- D019 Ti3Ga (P6_3/mmc), (0001) surface, t_film = 11.5 Å: r²SCAN+SOC (remark: doubtful: it includes the strain energy of another functional's geometry) γ_surf 2.1 J m-2
- WP (P6_3mc), (10-10) surface, t_film = 5.2 Å: MACE-MPA-0 (machine-learned potential) γ_surf 1.2 J m-2
- Ag2In (R-3m), (11-20) surface, t_film = 7.8 Å: PW91 (remark: doubtful: it includes the strain energy of another functional's geometry) γ_surf 0.5 J m-2
- rocksalt CsCl (Fm-3m), (001) surface, t_film = 3.4 Å: PBE (remark: doubtful: it includes the strain energy of another functional's geometry) γ_surf 0.1 J m-2
- HfZrO4 (Pmmn), (010) surface, t_film = 7.1 Å: r2SCAN γ_surf 1.2 J m-2
- B2NP (R3m), (11-20) surface, 8.6 Å film: PBEsol (remark: doubtful: it includes the strain energy of another functional's geometry) γ_surf 0.6 J m-2
- beta-Ga2O3 (C2/m), (100) surface, t_film = 11.9 Å: RPBE (remark: doubtful: it includes the strain energy of another functional's geometry) γ_surf 0.3 J m-2
- anti-NiAs-type NbN, (10-10) surface, t_film = 7.7 Å: LDA (remark: doubtful: it includes the strain energy of another functional's geometry) γ_surf 2.8 J m-2
- FeCo2Ni (I-4m2), (100) surface, t_film = 5.2 Å: PET-OMat-S (machine-learned potential) γ_surf 2.5 J m-2
- B2 WMo, (110) surface, t_film = 8.9 Å: EAM (force field) γ_surf 2.4 J m-2
- TaMn2Al (Fm-3m), (110) surface, t_film = 6.3 Å: PBEsol γ_surf 2.7 J m-2
- Cd2ZnS3 (P3m1), (11-20) surface, t_film = 6.1 Å: MACE-MPA-0 (machine-learned potential) γ_surf 0.4 J m-2
- Ta2O5 (Cmmm), (110) surface, t_film = 3.7 Å: RPBE (remark: doubtful: it includes the strain energy of another functional's geometry) γ_surf 0.3 J m-2
- GaAlP2 (R3m), (11-20) surface, 7.7 Å film: PBEsol γ_surf 0.9 J m-2
- FeNiB2 (Pmn2_1), (100) surface, t_film = 7.7 Å: PET-MAD-S 1.6 (machine-learned potential) γ_surf 3.1 J m-2
- zincblende HgSe, (110) surface, t_film = 10.9 Å: rSCAN (remark: doubtful: it includes the strain energy of another functional's geometry) γ_surf 0.2 J m-2